DFT results

We ran HSE on Y3LuSc4In2N10 (space group C2) and found that its formation energy referenced to the C2 phases of Y2Sc2InN5 and Lu2Sc2InN5 is 3.568 meV per atom.